Simulation summary

[r2SCAN] Au4LaSn12 (Im-3, No. 204): reflectance at 450 nm = 69 %, reflectance at 550 nm = 68 %, reflectance at 633 nm = 69 %, reflectance at 650 nm = 68 %
[r2SCAN] La4O4S2Se (Amm2, No. 38): m_h* along b = 0.61 m0, hole eff. mass (a direction) = 2.0 m0, m_h* along c = 3.6 m0
[r2SCAN shifted to the HSE06 gap] BaCaO6Pu (P-31c, No. 163): theoretical absorption onset relative to the band gap = 0.03 eV, direct absorption edge (α = 10 μm⁻¹) = 3.67 eV, direct optical absorption coefficient α at λ = 589 nm = 0.00 per μm, maximum theoretical PV efficiency for a 0.5-micrometer-thick absorber (direct absorption only) = 9.8 %
[r2SCAN] TiNbFe2 (P4/mmm): theoretical energy band gap = 0.0 eV
[r2SCAN+U shifted to the HSE06 gap] 6H-perovskite Ba3NiO9Ru2: n_⊥c (λ = 589 nm) = 2.48, index of refraction for c-polarized light (589 nm) = 2.70
[r2SCAN] La2MgP3Pd4 (P-4m2, No. 115): La 5d projected DOS at the Fermi level (states/eV per La atom) = 0.71, La 4f projected DOS at the Fermi level (states/eV per La atom) = 0.087, Pd 4d projected DOS at the Fermi level (states/eV per Pd atom) = 0.26, P 3p projected DOS at the Fermi level (states/eV per P atom) = 0.38
[r2SCAN] O24P6SSr10 (P-3, No. 147): energy offset between the first and second valence bands = 0.00 eV
[r2SCAN] AlGe2Sc3 (Immm, No. 71): elastic stiffness constant C11 = 169 GPa, elastic stiffness constant C12 = 67.4 GPa, elastic stiffness constant C13 = 27.4 GPa, elastic stiffness constant C22 = 178 GPa, elastic stiffness constant C23 = 45.3 GPa, elastic stiffness constant C33 = 213 GPa